Relaxed structures from a DFT study of the Ga vacancy at the P core of the 30° Shockley partial in GaP (F-43m)

They can include metastable forms and reference structures, such as a clean host or a free molecule. Learned potentials proposed many of the starting structures, and made any amorphous part.

The defect in the dipole's cell (Ga287P288, charge -3), relaxed in r2SCAN:
575
Lattice="20.6184 -18.908 0.9328 19.5518 18.908 -0.8187 0 0 15.4207" pbc="T T T"
P 12.016 9.055 -0.348
Ga 27.621 9.813 -0.272
P 16.519 5.89 -0.181
Ga 25.432 6.668 -0.193
P 18.742 9.035 -0.155
P 25.407 9.022 -0.195
Ga 14.259 9.828 -0.225
P 14.293 12.196 -0.196
Ga 23.27 3.527 -0.094
P 23.214 5.885 -0.144
Ga 18.748 6.672 -0.146
Ga 20.971 9.823 -0.145
P 20.995 12.185 -0.106
Ga 16.537 12.974 -0.12
Ga 23.224 12.98 -0.129
P 16.606 15.335 -0.034
P 23.314 15.334 -0.028
Ga 18.854 16.135 -0.004
Ga 14.471 0.361 0.067
Ga 25.814 -2.745 0.226
P 12.263 -0.373 0.165
Ga 12.412 -2.711 0.308
P 28.166 -6.657 0.386
P 30.427 -3.439 0.387
Ga 10.291 -6.036 0.49
Ga 30.409 -5.827 0.478
P 8.065 -6.763 0.575
P 10.227 -3.709 0.597
Ga 5.992 -2.72 0.711
Ga 32.701 -2.696 0.828
Ga 4.021 0.358 1.018
P 6.237 -0.419 1.061
P 39.635 -0.405 1.075
Ga 37.442 0.401 1.127
P 32.874 -0.35 1.234
P 4.124 2.742 1.194
Ga 6.407 3.472 1.313
Ga 33.168 3.602 1.447
P 6.412 5.871 1.357
P 33.202 5.95 1.482
Ga 8.65 6.674 1.495
P 10.867 2.681 1.563
P 30.953 2.884 1.612
P 13.132 5.861 1.645
Ga 28.754 6.716 1.613
P 28.742 9.055 1.635
Ga 10.896 9.871 1.553
Ga 10.389 0.255 1.748
Ga 13.114 3.463 1.7
P 26.552 5.893 1.726
Ga 15.367 6.657 1.729
P 15.38 9.031 1.714
Ga 24.304 9.812 1.744
P 17.702 2.743 1.825
P 24.392 2.744 1.838
Ga 19.921 3.526 1.841
Ga 26.603 3.534 1.777
P 19.874 5.887 1.788
Ga 22.097 6.67 1.784
P 22.08 9.029 1.778
Ga 17.616 9.817 1.769
P 17.646 12.182 1.808
P 24.312 12.168 1.781
Ga 19.881 12.974 1.828
P 28.882 -0.387 1.881
Ga 24.515 0.385 1.934
P 19.944 15.333 1.91
Ga 22.179 16.142 1.894
P 15.638 -0.409 1.982
P 22.302 -0.404 1.968
Ga 17.831 0.385 1.963
P 18.02 -16.138 2.13
Ga 20.254 -15.347 2.106
P 20.215 -3.544 2.1
Ga 15.752 -2.76 2.105
Ga 22.438 -2.762 2.105
P 20.305 -12.983 2.175
Ga 15.867 -12.182 2.226
Ga 22.544 -12.203 2.192
P 15.866 -9.827 2.246
P 22.553 -9.836 2.21
Ga 18.088 -9.043 2.205
P 18.059 -6.686 2.183
P 24.775 -6.688 2.223
Ga 13.614 -5.92 2.243
Ga 20.281 -5.902 2.17
P 13.557 -3.571 2.184
P 26.966 -3.529 2.196
Ga 29.201 -2.705 2.238
Ga 30.94 0.626 2.243
Ga 24.792 -9.056 2.259
Ga 27.011 -5.892 2.289
P 29.281 -9.846 2.389
Ga 11.43 -9.123 2.355
P 11.431 -6.795 2.368
P 31.536 -6.653 2.441
P 9.196 -2.857 2.427
Ga 6.994 -6.001 2.534
P 7.106 -3.653 2.594
Ga 33.791 -5.903 2.653
P 33.847 -3.54 2.739
Ga 36.118 -2.772 2.834
P 2.745 -0.403 2.853
Ga 0.559 0.404 2.909
P 36.342 -0.413 3.04
Ga 7.988 0.254 3.117
Ga 34.15 0.364 3.135
P 7.565 2.692 3.258
P 34.253 2.755 3.333
Ga 32.098 6.719 3.433
Ga 9.784 3.507 3.462
P 9.79 5.89 3.454
P 29.856 6.014 3.545
Ga 12.019 6.684 3.548
P 12.024 9.066 3.506
Ga 29.883 3.693 3.552
Ga 14.263 9.838 3.629
Ga 27.626 9.798 3.59
P 14.304 2.714 3.663
P 27.72 2.757 3.699
Ga 16.533 3.507 3.724
P 16.51 5.878 3.67
P 23.216 5.883 3.71
Ga 18.741 6.664 3.707
Ga 25.434 6.67 3.661
P 18.738 9.029 3.699
P 25.407 9.021 3.662
Ga 20.967 9.819 3.709
P 14.289 12.207 3.66
P 20.99 12.181 3.744
Ga 16.534 12.979 3.737
Ga 23.218 12.977 3.721
P 12.143 -0.437 3.757
Ga 14.361 0.338 3.82
Ga 27.792 0.375 3.824
P 21.053 2.74 3.779
Ga 23.268 3.524 3.76
P 16.595 15.34 3.829
P 23.297 15.333 3.775
P 18.966 -0.402 3.898
P 25.594 -0.402 3.9
Ga 21.174 0.382 3.885
Ga 18.842 16.139 3.851
P 21.356 -16.136 4.024
Ga 23.616 -15.36 4.045
P 16.871 -3.547 4.043
Ga 19.082 -2.758 4.016
Ga 16.913 -15.348 4.074
P 16.966 -12.982 4.14
P 23.658 -12.989 4.118
Ga 19.192 -12.197 4.109
P 19.2 -9.833 4.132
Ga 21.43 -9.051 4.133
P 21.406 -6.688 4.108
Ga 16.939 -5.9 4.111
Ga 23.637 -5.907 4.134
P 23.576 -3.547 4.057
Ga 25.806 -2.753 4.091
Ga 12.402 -2.733 4.068
Ga 25.911 -12.22 4.195
P 25.922 -9.84 4.199
Ga 14.754 -9.046 4.184
P 14.727 -6.695 4.168
P 28.17 -6.657 4.242
P 10.226 -3.71 4.195
P 30.441 -3.436 4.239
P 12.543 -9.85 4.277
Ga 28.163 -9.041 4.294
Ga 10.285 -6.044 4.279
Ga 30.414 -5.826 4.332
P 8.065 -6.773 4.45
Ga 5.963 -2.7 4.572
Ga 32.736 -2.728 4.673
P 6.09 -0.36 4.671
Ga 31.005 0.623 4.726
Ga 3.903 0.392 4.766
P 39.603 -0.4 4.94
Ga 37.402 0.399 5.009
P 4.108 2.76 5.034
P 33.058 -0.407 5.082
Ga 6.399 3.501 5.133
P 6.405 5.889 5.202
Ga 33.187 3.608 5.284
P 33.21 5.954 5.341
P 30.988 2.868 5.43
Ga 8.652 6.668 5.352
Ga 10.896 9.868 5.409
P 10.967 2.691 5.454
P 13.156 5.892 5.502
Ga 28.752 6.73 5.5
P 28.742 9.067 5.51
P 9.057 -0.526 5.554
Ga 13.175 3.514 5.568
Ga 26.596 3.542 5.615
P 19.872 5.883 5.642
P 26.55 5.901 5.583
Ga 15.387 6.673 5.584
Ga 22.095 6.668 5.636
P 15.388 9.042 5.566
P 22.077 9.027 5.632
Ga 17.623 9.822 5.623
Ga 24.299 9.814 5.6
P 24.3 12.167 5.635
P 29.055 -0.338 5.727
P 17.693 2.741 5.673
P 24.386 2.746 5.694
Ga 19.916 3.521 5.693
P 17.651 12.184 5.659
Ga 19.884 12.977 5.68
Ga 22.194 16.145 5.731
P 15.58 -0.4 5.778
P 22.283 -0.406 5.834
Ga 11.192 0.314 5.76
Ga 17.794 0.38 5.788
Ga 24.485 0.387 5.813
P 19.954 15.336 5.754
Ga 15.711 -2.751 5.942
P 18.009 -16.138 5.988
Ga 20.244 -15.347 5.96
P 20.301 -12.981 6.03
Ga 22.541 -12.199 6.043
P 18.056 -6.683 6.043
Ga 20.278 -5.902 6.028
P 13.505 -3.56 6.007
P 20.209 -3.544 5.959
Ga 22.432 -2.762 5.964
Ga 15.871 -12.177 6.082
P 15.866 -9.822 6.106
P 22.554 -9.831 6.064
Ga 18.087 -9.04 6.063
Ga 24.794 -9.049 6.111
P 24.782 -6.68 6.077
Ga 13.598 -5.908 6.092
Ga 27.021 -5.879 6.143
P 26.987 -3.512 6.05
Ga 29.23 -2.674 6.088
P 29.282 -9.851 6.247
Ga 11.417 -9.077 6.212
P 11.401 -6.735 6.213
Ga 9.142 -2.766 6.164
P 31.535 -6.655 6.299
Ga 6.961 -5.942 6.388
Ga 33.788 -5.903 6.518
P 6.968 -3.605 6.458
P 33.836 -3.538 6.617
Ga 36.103 -2.762 6.7
P 2.759 -0.397 6.684
Ga 7.222 0.316 6.723
Ga 0.571 0.4 6.754
P 36.278 -0.397 6.933
Ga 34.068 0.423 7.054
P 7.503 2.688 7.077
P 34.241 2.789 7.2
Ga 9.782 3.43 7.327
P 9.775 5.839 7.306
Ga 32.09 6.727 7.287
Ga 29.891 3.589 7.388
P 29.874 5.945 7.393
Ga 12.007 6.666 7.404
P 12.018 9.053 7.362
Ga 27.623 9.852 7.44
P 14.346 2.746 7.532
P 27.703 2.773 7.545
P 16.524 5.895 7.528
Ga 25.434 6.678 7.517
P 25.413 9.035 7.516
Ga 14.261 9.828 7.484
P 14.293 12.197 7.514
Ga 27.866 0.421 7.62
P 21.05 2.742 7.634
Ga 16.565 3.53 7.587
Ga 23.268 3.53 7.615
P 23.215 5.889 7.566
Ga 18.752 6.673 7.564
P 18.741 9.036 7.555
Ga 20.968 9.822 7.565
P 20.983 12.182 7.601
Ga 16.538 12.975 7.589
Ga 23.208 12.978 7.577
P 18.932 -0.399 7.743
P 25.649 -0.389 7.728
Ga 14.493 0.382 7.714
Ga 21.146 0.382 7.74
P 16.609 15.336 7.674
P 23.251 15.333 7.651
Ga 18.858 16.136 7.702
P 12.311 -0.405 7.758
P 21.353 -16.138 7.873
Ga 23.605 -15.35 7.887
Ga 16.912 -15.342 7.935
P 16.843 -3.537 7.887
P 23.58 -3.54 7.91
Ga 12.421 -2.753 7.946
Ga 19.061 -2.755 7.866
Ga 25.813 -2.743 7.938
P 16.966 -12.978 7.998
P 23.654 -12.982 7.971
Ga 19.193 -12.194 7.966
Ga 25.905 -12.211 8.043
P 19.201 -9.83 7.988
Ga 14.744 -9.038 8.04
Ga 21.431 -9.047 7.988
P 14.709 -6.684 8.023
P 21.408 -6.684 7.963
Ga 16.924 -5.893 7.964
Ga 23.64 -5.902 7.987
P 12.527 -9.829 8.133
P 25.92 -9.834 8.053
Ga 28.163 -9.04 8.148
P 28.168 -6.658 8.098
Ga 10.285 -5.923 8.136
P 10.247 -3.592 8.095
P 30.43 -3.439 8.1
Ga 30.411 -5.827 8.19
P 8.071 -6.718 8.291
Ga 5.917 -2.752 8.429
Ga 32.705 -2.697 8.541
P 6.019 -0.399 8.624
Ga 3.851 0.395 8.64
P 39.64 -0.404 8.792
Ga 37.445 0.397 8.843
P 32.881 -0.352 8.95
P 4.083 2.762 8.885
Ga 6.366 3.51 8.974
P 6.397 5.894 9.048
Ga 33.17 3.606 9.161
P 33.202 5.957 9.197
Ga 8.65 6.659 9.199
P 10.968 2.699 9.328
P 30.956 2.885 9.324
Ga 28.755 6.737 9.323
P 28.741 9.081 9.344
Ga 10.896 9.866 9.264
Ga 13.185 3.519 9.428
P 13.155 5.894 9.36
P 26.554 5.904 9.436
Ga 15.389 6.676 9.441
P 15.387 9.044 9.425
P 9.075 -0.548 9.495
P 17.706 2.748 9.537
P 24.391 2.749 9.547
Ga 26.603 3.542 9.487
P 19.877 5.889 9.499
Ga 22.099 6.673 9.494
P 22.08 9.031 9.488
Ga 17.622 9.825 9.481
Ga 24.301 9.82 9.453
P 17.648 12.188 9.519
P 24.302 12.172 9.488
Ga 19.882 12.977 9.54
P 28.885 -0.386 9.59
Ga 24.508 0.389 9.643
Ga 19.926 3.528 9.552
P 19.942 15.336 9.624
Ga 22.176 16.143 9.608
P 15.611 -0.392 9.683
P 22.293 -0.401 9.675
Ga 11.161 0.343 9.679
Ga 17.817 0.388 9.666
P 18.019 -16.14 9.84
Ga 20.248 -15.347 9.812
P 20.201 -3.54 9.809
Ga 22.428 -2.759 9.814
Ga 15.73 -2.747 9.818
P 20.304 -12.983 9.884
Ga 15.868 -12.176 9.939
Ga 22.54 -12.199 9.899
P 22.552 -9.833 9.919
Ga 18.085 -9.038 9.917
P 18.051 -6.679 9.894
P 24.775 -6.684 9.932
Ga 20.275 -5.899 9.881
P 13.526 -3.54 9.893
P 26.966 -3.527 9.906
Ga 29.202 -2.704 9.948
P 15.863 -9.818 9.959
Ga 24.789 -9.05 9.965
Ga 13.59 -5.89 9.955
Ga 27.011 -5.888 9.998
Ga 30.944 0.626 9.953
P 29.282 -9.856 10.097
Ga 11.406 -9.032 10.068
P 11.378 -6.679 10.076
Ga 9.168 -2.755 10.084
P 31.538 -6.657 10.152
Ga 6.964 -5.937 10.241
P 6.985 -3.606 10.31
Ga 33.794 -5.905 10.364
P 33.854 -3.542 10.451
Ga 36.128 -2.774 10.549
P 2.762 -0.399 10.58
Ga 0.568 0.398 10.637
Ga 7.275 0.367 10.576
P 36.355 -0.415 10.761
Ga 34.16 0.362 10.851
P 7.49 2.728 10.921
P 34.258 2.753 11.042
Ga 32.091 6.746 11.136
Ga 9.774 3.454 11.188
P 9.771 5.855 11.161
P 12.018 9.056 11.218
Ga 29.885 3.698 11.259
P 29.857 6.021 11.25
Ga 12.007 6.67 11.262
Ga 14.26 9.834 11.342
Ga 27.632 9.841 11.294
P 14.342 2.746 11.395
P 27.721 2.76 11.407
Ga 16.565 3.53 11.446
P 16.523 5.894 11.385
P 23.221 5.89 11.42
Ga 18.751 6.674 11.42
Ga 25.439 6.684 11.37
P 18.743 9.036 11.41
P 25.416 9.039 11.37
Ga 20.971 9.824 11.42
P 14.29 12.205 11.373
Ga 23.217 12.979 11.433
Ga 27.792 0.377 11.532
P 21.055 2.743 11.491
Ga 23.27 3.53 11.47
P 20.99 12.184 11.457
Ga 16.536 12.979 11.451
P 16.606 15.341 11.547
P 23.27 15.335 11.512
P 12.284 -0.407 11.649
P 18.954 -0.397 11.608
P 25.593 -0.4 11.607
Ga 14.479 0.386 11.607
Ga 21.166 0.384 11.594
Ga 18.858 16.138 11.575
P 21.347 -16.138 11.733
Ga 23.597 -15.351 11.749
Ga 19.07 -2.754 11.728
Ga 16.918 -15.35 11.786
P 16.97 -12.984 11.849
P 23.652 -12.983 11.828
Ga 19.196 -12.198 11.821
P 19.201 -9.834 11.84
Ga 21.431 -9.051 11.844
P 21.405 -6.688 11.816
Ga 16.928 -5.892 11.821
Ga 23.637 -5.907 11.844
P 16.852 -3.536 11.758
P 23.574 -3.547 11.764
Ga 12.414 -2.753 11.833
Ga 25.804 -2.751 11.798
Ga 25.9 -12.208 11.896
P 25.919 -9.832 11.905
Ga 14.747 -9.029 11.894
P 14.712 -6.675 11.879
P 28.17 -6.655 11.949
P 30.443 -3.436 11.948
P 12.529 -9.813 11.974
Ga 28.162 -9.037 11.997
Ga 10.268 -5.885 12.03
Ga 30.415 -5.826 12.041
P 8.071 -6.723 12.146
P 10.222 -3.535 12.069
Ga 5.944 -2.766 12.274
Ga 32.738 -2.729 12.382
Ga 31.006 0.623 12.434
P 6.114 -0.413 12.47
Ga 3.924 0.391 12.515
P 39.634 -0.402 12.678
Ga 37.423 0.396 12.733
P 4.092 2.763 12.738
P 33.058 -0.408 12.792
Ga 6.357 3.533 12.833
P 6.395 5.909 12.902
Ga 33.188 3.609 12.986
P 33.21 5.955 13.035
Ga 8.643 6.683 13.049
P 30.989 2.869 13.136
Ga 10.895 9.87 13.119
P 10.94 2.7 13.184
P 13.149 5.889 13.217
Ga 28.753 6.734 13.203
P 28.742 9.073 13.208
Ga 13.168 3.511 13.287
Ga 26.597 3.544 13.323
P 26.551 5.904 13.291
Ga 15.384 6.673 13.297
Ga 22.099 6.671 13.348
P 15.387 9.042 13.279
P 22.081 9.031 13.343
Ga 17.624 9.823 13.335
Ga 24.303 9.818 13.309
P 24.308 12.172 13.347
P 29.055 -0.337 13.435
P 17.704 2.745 13.395
P 24.387 2.747 13.404
Ga 19.925 3.526 13.409
P 19.876 5.887 13.354
P 17.655 12.187 13.373
Ga 19.891 12.98 13.396
P 22.283 -0.405 13.541
Ga 17.819 0.384 13.525
Ga 24.486 0.388 13.52
P 19.972 15.339 13.484
Ga 22.22 16.146 13.48
P 15.611 -0.397 13.554
Ga 11.159 0.348 13.575
P 18.017 -16.14 13.702
Ga 20.253 -15.351 13.678
P 20.306 -12.985 13.744
P 18.057 -6.684 13.746
Ga 20.279 -5.902 13.735
P 20.211 -3.544 13.664
Ga 15.721 -2.751 13.685
Ga 22.433 -2.762 13.671
Ga 15.873 -12.177 13.787
Ga 22.545 -12.204 13.762
P 15.867 -9.822 13.807
P 22.556 -9.835 13.777
Ga 24.796 -9.054 13.825
Ga 18.088 -9.041 13.769
P 24.783 -6.683 13.788
Ga 13.597 -5.896 13.818
P 13.508 -3.544 13.779
P 26.987 -3.512 13.757
Ga 29.229 -2.674 13.795
P 29.278 -9.841 13.948
Ga 11.412 -9.056 13.92
P 11.391 -6.707 13.927
Ga 27.021 -5.88 13.851
P 31.534 -6.654 14.008
Ga 6.973 -5.946 14.095
Ga 9.17 -2.756 14.098
Ga 33.788 -5.903 14.229
P 6.992 -3.609 14.175
P 33.837 -3.538 14.328
Ga 36.103 -2.762 14.411
P 2.844 -0.4 14.463
Ga 0.631 0.392 14.495
Ga 7.173 0.352 14.479
P 9.288 -0.507 14.642
P 36.276 -0.397 14.642
Ga 34.066 0.425 14.761
P 7.468 2.725 14.762
P 34.241 2.791 14.906
Ga 9.742 3.489 15.036
P 9.756 5.88 15.001
Ga 32.094 6.709 14.984
Ga 29.89 3.585 15.095
P 29.873 5.941 15.097
Ga 11.999 6.669 15.117
P 14.331 2.727 15.247
Ga 27.866 0.419 15.328
P 21.055 2.74 15.348
P 27.702 2.771 15.253
Ga 16.551 3.523 15.3
P 25.649 -0.392 15.436
P 18.954 -0.402 15.466
Ga 21.161 0.381 15.455
P 21.369 -16.142 15.593
Ga 23.624 -15.367 15.623
Ga 16.914 -15.343 15.645
P 16.87 -3.548 15.604
P 23.583 -3.542 15.618
Ga 19.081 -2.758 15.58
P 16.966 -12.979 15.705
P 23.663 -12.995 15.69
Ga 19.194 -12.195 15.676
P 19.202 -9.832 15.695
Ga 14.75 -9.051 15.746
Ga 21.433 -9.05 15.698
P 14.723 -6.698 15.728
P 21.409 -6.686 15.671
Ga 16.936 -5.903 15.673
Ga 23.642 -5.904 15.698
Ga 25.913 -12.225 15.771
P 12.536 -9.852 15.82
P 25.923 -9.844 15.768
Ga 28.161 -9.039 15.857
